Simulation summary

We ran DFT (LDA) on a (110) superlattice of rock-salt MgO and BeO (1 and 1 cation planes in turn, stress-free) (remark: not checked against measurements; the rock-salt cell is probably only metastable) and found that its E − [0.5 E(rs-MgO) + 0.5 E(wz-BeO)] is 505.7 meV per formula unit.